Task: estimate the r²SCAN+U result for Eu2Mo2O7 (space group R-3m).
Answer: plasma frequency 0.31 eV, r.m.s. Fermi speed 0.24 ×10⁵ m/s, ρ0λ product 134 ×10⁻¹⁶ Ω m², min. plasma freq. 0.30 eV, largest principal plasma frequency 0.32 eV and ρ × λ (best axis) 129 ×10⁻¹⁶ Ω m²

Task: estimate the DFT (r2SCAN) result for HfZrSnC (space group P-3m1).
Answer: plasma frequency 4.87 eV, r.m.s. Fermi speed 6.26 ×10⁵ m/s, ρ0λ product 14.8 ×10⁻¹⁶ Ω m², min. plasma freq. 3.20 eV, largest principal plasma frequency 5.52 eV and ρ × λ (best axis) 12.2 ×10⁻¹⁶ Ω m²

Q: What does DFT (r2SCAN) give for Zr13Ti2 (space group No. 2)?
A: The plasma frequency is 3.05 eV, the r.m.s. Fermi speed is 3.02 ×10⁵ m/s, the ρ0λ product is 17.2 ×10⁻¹⁶ Ω m², the min. plasma freq. is 2.88 eV, the largest principal plasma frequency is 3.28 eV and the ρ × λ (best axis) is 14.8 ×10⁻¹⁶ Ω m².

Q: What does DFT (r2SCAN) give for ScFeRhIr (space group F-43m)?
A: The plasma frequency is 3.70 eV, the r.m.s. Fermi speed is 4.64 ×10⁵ m/s, the ρ0λ product is 20.7 ×10⁻¹⁶ Ω m² and the spin polarization of the current is 49 %.